Calculated properties

Formula	Symmetry	System	Method	Remark	Result
nitrogen vacancy with added fluorine near the interface of pseudomorphic Al₀.₂₅Ga₀.₇₅N on GaN(0001)	-	1.6 Å into the Al0.25Ga0.75N from interface 2, the N face, (000-1), of GaN against Al0.25Ga0.75N	HISS	one site in one model; shallow levels aren't counted	q(E_F = E_VBM), GaN 2 e; q(E_F = E_CBM), GaN 0.00 e
monoclinic HfO2	P21/c	Sc on Hf's site next to interstitial Cu, charge +1, spin 1/2, about C1 symmetry, nucleus: Hf with 7 O at 2.05 to 2.22 Å and 1 Cu at 2.59 Å, 2.59 Å from the atom with the most spin	PBEsol on HSE06 geometries	hardly checked against measurements for such a metal; the isotropic part lacks core polarization	¹⁷⁷Hf Fermi contact hyperfine interaction -5.18 MHz; dipolar ¹⁷⁷Hf hyperfine coupling constant T (A∥ = a_iso + 2T) -0.23 MHz
the reaction CCH2CH2CCCHCHC* → CCH2CH2C* + CCHCHC* on Ir(111) precovered with 3.9 N per nm²	-	1.03 nm² cell	rev-vdW-DF2	this method missed its lab check on clean surfaces' barriers	activation barrier relative to the adsorbed reactant 1.63 eV; activation barrier for the back reaction starting from separately adsorbed products 1.50 eV; transition-state destabilization relative to the clean surface, both energies referenced to the gas (positive = less stable) 1.35 eV
clean (0001) face of β-Si₃N₄	-	reaction WF5* → WF4* + F* (further dissociation; following WF6 → WF5* + F*; the grafted W is bonded to three N of the surface), 1.50 nm² supercell	transition-state theory on RPBE//r²SCAN+rVV10	not checked against measurements; the starting surface has a lower form	base-10 logarithm of the barrier-crossing rate constant in s⁻¹ at 100 °C 3.5; base-10 logarithm of the barrier-crossing rate constant in s⁻¹ at 200 °C 5.4; base-10 logarithm of the barrier-crossing rate constant in s⁻¹ at 300 °C 6.7; base-10 logarithm of the barrier-crossing rate constant in s⁻¹ at 400 °C 7.6
zinc-blende GaSb	F-43m	Na on Ga's site, charge -2, Na relaxed off the site, like an interstitial beside a vacancy, no free-carrier scattering, 1e20 defects/cm³	r²SCAN + T-matrix and Boltzmann transport	this method missed its lab check on dopants that give free carriers; the defect's scattering is probably a little low	phonon thermal conductivity at 200 K 15.1 W m⁻¹ K⁻¹; phonon thermal conductivity at 400 K 9.57 W m⁻¹ K⁻¹; phonon thermal conductivity at 600 K 7.19 W m⁻¹ K⁻¹
O vacancy in the interface region of SiO₂ on relaxed Si₀.₂₅Ge₀.₇₅(001)	-	0.0 Å deep in the a-SiO₂ layer measured from interface 1, bonded to 2 Si	HSE06	one site in one model; this method missed its lab check	effective electron correlation energy, U_eff, of the defect in charge state -1 -2.22 eV
single Nb atom on free-standing ML h-BN with an N-rich 5-7 tilt grain boundary (N-N bonds, misorientation 21.8°)	-	where the adatom comes to rest from above, 2D periodic sheet model with 96 atoms	r²SCAN+rVV10	the cell has a second, opposite boundary	E_HOMO − E_vac (atom side) -3.58 eV; LUMO energy relative to the vacuum level on the atom's side -2.19 eV
a-InGaZnO (In:Ga:Zn = 3:2:1)	-	O atom (of a hydroxyl; neighbours Ga at 2.04 Å (which has 5 O), Zn at 2.19 Å (5 O), In at 2.21 Å (7 O); H at 0.974 Å; 0.97 Å from the defect) at interstitial H (charge +1; as a hydroxyl; nearest metals Zn at 2.3 Å, Ga at 2.4 Å, In at 2.6 Å, Ga at 3.0 Å and In at 3.0 Å)	r2SCAN	such values missed their lab check; a learned potential made the glass	electric quadrupole coupling constant C_Q of the O-17 nucleus -4.96 MHz; asymmetry parameter of the nuclear quadrupole interaction 0.44
thermal ALD of Mo on Mo(110) from MoCl4, then AlH3(N(CH3)3)	-	doses: 10 Pa for 2 s then 100 Pa for 10 s, with 5 s purges	a mean-field microkinetic model on optB88-vdW//rev-vdW-DF2 (worse than guessing on published processes)	this model missed its lab check; saturation is unsure, as dense layers rebuild the surface; the cycles deposit an excess of the co-reactant's metal, off the film's composition, with solid C favoured; the co-reactant alone keeps depositing its own metal; not yet steady	net number of Mo atoms deposited per unit area per cycle at 300 °C 24 atoms/nm²
AlN(0001) with 3/4 ML of F (1 ML = one per top-layer Al atom)	-	surface Al atom (bonded to F and 3 N; 1.7 Å below the adsorbate-free surface's top heavy atom; one of 3 alike) beside intact adsorbed SiMe3Cl, coverage 1.00 × 10¹⁴ cm⁻²	HSE06 ΔSCF on r²SCAN+rVV10 geometries	its lab check passed, but had no case like this; the slab has an unscreened polarization field; the slab's own field lowers the top's lines by roughly 0.55 eV against the substrate's; its calibration, in a metal, may not carry over; at best metastable, as a reacted form is lower; a bond of the surface opens	BE(Al 2p3/2) relative to E_vac of the surface prior to adsorption (single-line experimental calibration) 79.74 eV
amorphous gallium zinc oxide with an atomic Ga:Zn ratio of 1:2	-	O atom (bonded to 2 Ga and 1 Zn; 3.84 Å from the defect) at interstitial H (charge +1; as a hydroxyl; nearest metals Zn at 2.3 Å, Zn at 2.4 Å, Ga at 2.5 Å, Zn at 2.8 Å and Zn at 3.0 Å)	r2SCAN	such values missed their lab check; a learned potential made the glass	electric quadrupole coupling constant C_Q of the O-17 nucleus 5.16 MHz; asymmetry parameter of the nuclear quadrupole interaction 0.29
the aqueous conversion of [Bi(H3SiO4)(OH)(H2O)5]⁺ (pentagonal bipyramidal, singlet, ligand bound by 1 O, protonated at O ×3) to [Bi(H3SiO4)(OH)(H2O)6]⁺ (square antiprismatic, singlet, ligand bound by 1 O, protonated at O ×3)	-	balanced by liquid water; ligand, in any protonation state: silicate	ωB97M-V/SMD//B3LYP-D4 with 12 explicit outer waters and a learned potential's vibrations	not checked against measurements; unsure by about 10 kJ/mol	standard Gibbs energy difference (products − reactants) at 25 °C 12.0 kJ/mol
bare (0001)-oriented cobalt surface	-	W atom (bonded to 5 Cl, and to 4 Co of the surface) of intact adsorbed WCl5, coverage 1.19 × 10¹⁴ cm⁻²	RPBE ΔSCF on r²SCAN+rVV10 geometries	not checked against measurements; about the mean of a spin-split line; less sure for a transition metal in a compound	work-function-corrected W 4f7/2 binding energy shift vs. W with 6 bonded F neighbours in WF₆ vapour (Φ of the adsorbate-free surface added) -8.21 eV
cubic boron arsenide	F4̄3m	vanadium substituting for B, lowest-energy configuration for each charge state	DD-r²SCAN	not checked against measurements	acceptor ionization energy (0/−1) 1.60 eV; dε(0/-1)/dP, referenced to the VBM -35 meV/GPa; d[E_C − ε(0/-1)]/dP 29 meV/GPa
gaseous InH(NMe2)2	-	name: bis(dimethylamido)hydridoindium	G0W0@ωB97X-D3(BJ)//ωB97X-D3(BJ)	not checked against measurements	binding energy of the occupied level numbered 14 from the HOMO, degenerate sets counted once 22.5 eV; binding energy of the occupied level numbered 15 from the HOMO, degenerate sets counted once 22.6 eV; binding energy of the occupied level numbered 16 from the HOMO, degenerate sets counted once 24.1 eV; binding energy of the occupied level numbered 17 from the HOMO, degenerate sets counted once 24.1 eV; binding energy of the occupied level numbered 18 from the HOMO, degenerate sets counted once 27.1 eV
beta-gallium(III) oxide	-	Rh_Ga, charge +1, spin 1/2, on the Ga site with 6 O at a mean 2.00 Å, about Cs symmetry, nucleus: Ga with 6 O at 1.92 to 2.10 Å, 3.08 Å from the atom with the most spin, mean of 2 alike	DD-PBE0 on HSE06 geometries	the isotropic part lacks core polarization	gallium-69 contact hyperfine constant -7.65 MHz; dipolar hyperfine coupling T(⁶⁹Ga) (A∥ = A_iso + 2T) 0.45 MHz
aqueous conversion of [Hf(HPO4)(OH)(H2O)4]⁺ (pentagonal bipyramidal, singlet, ligand bound by 2 phosphoryl O, protonated at phosphoryl O) to [Hf(H2PO4)(OH)2(H2O)5]⁺ (dodecahedral, singlet, ligand bound by 1 phosphoryl O, protonated at phosphoryl O ×2)	-	balanced by liquid water; ligand, in any protonation state: phosphate	ωB97M-V/SMD//B3LYP-D4 with 12 explicit outer waters and a learned potential's vibrations	not checked against measurements; unsure by about 10 kJ/mol	standard Gibbs energy difference (products − reactants) at 25 °C 43.0 kJ/mol
ordered Hf₀.₅Zr₀.₅O₂	Pc	W_Hf-C_O pair, polar orthorhombic phase, Hf and Zr in alternate (001) planes, charge +1, spin 1/2, on the O site with 2 Hf and 1 Zr at a mean 2.11 Å, about C1 symmetry, nucleus: C with 1 W at 1.85 Å, 1 Hf at 2.36 Å and 1 Zr at 2.36 Å, part of the defect and with the most spin	HSE06	this charge is never the stable one	¹³C isotropic hyperfine parameter a_iso 30.1 MHz; ¹³C anisotropic hyperfine parameter b (A∥ = a + 2b) 43.8 MHz; integrated spin magnetization in the atom's Voronoi volume 0.525 electrons; atomic s spin population ρ_s (PAW sphere) 0.013 electrons; site-projected net spin of p character (PAW sphere) 0.251 electrons
hydrogen-passivated Si₀.₅Ge₀.₅(100)-2×1 surface with a single H bonded to every dimer atom	-	etch step (*Ge)(*Si)(*SiH)GeH + H2O2(g) → (*Ge)(*Si)GeH(OH) + *SiH(OH) (H2O2 breaking the Ge-Si dimer bond), Ge site, starting neighbours H 1.54 Å, Si 2.40 Å, Si 2.46 Å, Ge 2.44 Å, the 2.46 Å bond breaks, 1.22 nm² surface cell	r²SCAN+rVV10	not checked against measurements; one random arrangement of the alloy	E_rxn (product minus isolated reactants) -4.68 eV
the aqueous cleavage of the Si-O bond of Si(OH)3-OC2H5 (a cluster model of deposited SiO2) by water (helped by H3PO4)	-	3 further explicit waters, etchant at 1 mol/L, associative path	B3LYP-D4/C-PCM	this method missed its lab check	Gibbs free energy increase at 25 °C between the two points that define the ωB97M-V barrier 65.2 kJ/mol
tetragonal ordered Mg₀.₅Zn₀.₅Se	P4̄m2	Pt_Mg, ordered alloy	HSE06	-	Pt–Se nearest-neighbour bond length for charge -2 2.39 Å; Pt displacement from the ideal lattice site, charge state -2 1.03 Å
α-cristobalite SiO₂(101) slab bearing 4.9 single silanols (≡Si-OH) per square nanometer of surface	-	band of the Si-O stretch of OH bonded to Hf and Si (one mode per cell) at the reacting site after the step Si-O-H* + HfCl4 → Si-O-HfCl3* + HCl (earlier: SiCl4 binds at O-H and loses Cl as HCl, then H2O replaces the grafted group's Cl with OH, releasing HCl (three times)), 1.6 nm² surface cell	r²SCAN+rVV10	the product may have lower forms	average length of the stretching bonds 1.674 Å; k_∥ (Cartesian, interatomic, along the bond) 18.9 eV/Å²
Cl on O's site in amorphous InGaZnO4	-	at an O site originally bonded to Ga at 1.83 Å, Zn at 1.93 Å, Zn at 1.96 Å	r2SCAN	a learned potential made the glass; not checked against measurements; one site in one model; one of its charges may have a lower form; includes a lasting rearrangement of the glass; in a larger cell the conduction band may take its electrons	(+1/−1) transition level below the conduction band -1.71 eV
Nb(110) + 3.3 I/nm² (adsorbed on the bare surface)	-	removal of one surface atom as Nb(g), 0.92 nm² supercell	r²SCAN+rVV10	not checked against measurements; an upper bound	energy required for removal at the least strongly held site found, any ligands being taken from the surface 7.92 eV